Computed values

At the DFT-PBEsol level, La₃STe₂(11-20) surface [P-3m1, no. 164] (8.6 Å slab) shows a theoretical band gap of 0.00 eV.